| crystal | symmetry | case | method | result |
|---|---|---|---|---|
| KY2ThSb2Te2 | R3m, no. 160 | - | r²SCAN+rVV10 | surface energy for the energetically favored orientation and termination 0.93 J/m2 |
| Ba2CoUO6 | Fm-3m, no. 225 | - | r²SCAN+U | total magnetic moment per atom 0.00 Bohr magnetons per atom |
| CaTb6PtI12 | R-3, no. 148 | - | r²SCAN+rVV10 | shear modulus G 15 GPa; Young modulus 36 GPa |
| K2Sr8Te9 | R-3m | - | vdW-DF-cx | average volume per atom 37.0 Å³ per atom |
| LiCu3Cd6Ga4S14 | C2, no. 5 | indium on the cadmium site (In_Cd) | the study of a defect (r²SCAN, against HSE06's band edges) | defect formation energy at mid-gap under the most favorable growth conditions -1.18 eV |
| NaInSe2 | R-3m, no. 166 | - | r²SCAN+rVV10 | theoretical VBM–CBM gap 1.47 eV |
| Na5Mg10In4GaTe20 | I-4, no. 82 | - | derived from HSE06, and from the study of doping limits (r²SCAN+rVV10, against HSE06's band edges) | energy span from the hole-doping limit to the electron-doping limit 0.59 eV |
| CaSc7Ta2C6Cl6 | C2/m, no. 12 | - | r²SCAN | theoretical VBM–CBM gap 0.00 eV |